{"formula": "otherwise H-covered Si(001)-2×1 with rebonded SB steps", "case": "reaction SnCl4(g) → SnCl3* + Cl* (dissociative adsorption) at two neighbouring rebonded atoms at a step's foot (bare Si and bare Si), 4.73 nm² cell", "xc": "r²SCAN+rVV10", "new Sn-Si bond length in the product [Å]": 2.58, "new Cl-Si bond length in the product [Å]": 2.08}